r²SCAN predicts that alpha-PbO2-type SnO$_{2}$ (space group Pbcn) has a shear modulus G of 91 GPa and a Young's modulus of 238 GPa. In the lab, SnO2 (P42/mnm) shows a Young's modulus of 230 GPa (typical, dense ceramic). In the lab, SnO2 (rutile, P42/mnm) shows a shear modulus of 101.8 GPa.

r²SCAN predicts that SmPtGe (space group Pnma) has a shear modulus G of 57 GPa and a Young's modulus of 148 GPa.

r²SCAN predicts that Th$_{3}$Ni$_{3}$Sn$_{4}$ (space group I$\bar{4}$3d) has a shear modulus G of 35 GPa and a Young's modulus of 95 GPa.

r²SCAN+rVV10 gives GeSb$_{2}$S$_{4}$ (space group R3m) a shear modulus G of 23 GPa and a Young's modulus of 56 GPa.

r²SCAN+rVV10 predicts that HfSe$_{3}$ (space group P2$_{1}$/m) has a shear modulus G of 24 GPa and a Young's modulus of 61 GPa.

r²SCAN predicts that Nd$_{5}$Mg$_{2}$ (space group C2/c) has a shear modulus G of 14 GPa and a Young's modulus of 38 GPa.

r²SCAN gives Cr3Si-type Nb$_{3}$Os a shear modulus G of 95 GPa and a Young's modulus of 252 GPa.

r²SCAN predicts that Zr$_{2}$SiAs$_{3}$ (space group P$\bar{4}$m2) has a shear modulus G of 58 GPa and a Young's modulus of 150 GPa.

r²SCAN+U gives CaWO$_{4}$ (space group I4$_{1}$/a) a shear modulus G of 38 GPa and a Young's modulus of 99 GPa. In experiments on CaWO4 (I41/a), the shear modulus is 37.4 GPa (scheelite, single crystal, 298 K, isotropic average) and the Young's modulus is 96 GPa.

r²SCAN gives Sc4SiN3 (space group P63/mmc) a shear modulus G of 124 GPa and a Young's modulus of 298 GPa.

r²SCAN+rVV10 predicts that N$_{3}$SO$_{2}$F (space group P2$_{1}$2$_{1}$2$_{1}$) has a shear modulus G of 4 GPa and a Young's modulus of 10 GPa.

r²SCAN+rVV10 gives B-Ta$_{2}$O$_{5}$ (space group C2/c) a shear modulus G of 79 GPa and a Young's modulus of 199 GPa. Experiment gives Ta2O5 (phase not stated) a shear modulus of 58 GPa (effective C44 of textured sputtered film, surface acoustic waves) and a Young's modulus of 140 GPa (deposited film).

r²SCAN predicts that ordered GaSb$_{0.5}$P$_{0.5}$ (space group R3m) has a shear modulus G of 42 GPa and a Young's modulus of 104 GPa.

r²SCAN gives LiMnN$_{2}$ (space group I$\bar{4}$2d) a shear modulus G of 51 GPa and a Young's modulus of 131 GPa.

PBEsol predicts that Pr$_{5}$GeSi$_{2}$ (space group I4/mcm) has a shear modulus G of 31 GPa and a Young's modulus of 80 GPa.

r²SCAN+rVV10 gives CuAlGeSe$_{4}$ (space group I$\bar{4}$) a shear modulus G of 29 GPa and a Young's modulus of 73 GPa.

r²SCAN predicts that Mg$_{5}$NiPt$_{6}$ (space group Immm) has a shear modulus G of 66 GPa and a Young's modulus of 172 GPa.

r²SCAN+rVV10 gives Cu2ZnSnS4 (space group I-4) a shear modulus G of 32 GPa and a Young's modulus of 84 GPa.

r²SCAN+rVV10 predicts that CoPd$_{2}$Te$_{2}$ (space group Ibam) has a shear modulus G of 44 GPa and a Young's modulus of 119 GPa.

r²SCAN gives Lu$_{5}$Ni$_{2}$Pb (space group I4/mcm) a shear modulus G of 20 GPa and a Young's modulus of 55 GPa.

r²SCAN predicts that Tl$_{2}$Ru$_{2}$O$_{7}$ pyrochlore has a shear modulus G of 82 GPa and a Young's modulus of 212 GPa.

r²SCAN predicts that SnWO4 (space group P213) has a shear modulus G of 17 GPa and a Young's modulus of 40 GPa.

r²SCAN gives TlNbTeO$_{6}$ (space group Ima2) a shear modulus G of 74 GPa and a Young's modulus of 181 GPa.

r²SCAN gives Ti$_{3}$TaCo$_{8}$ (space group R3m) a shear modulus G of 80 GPa and a Young's modulus of 212 GPa.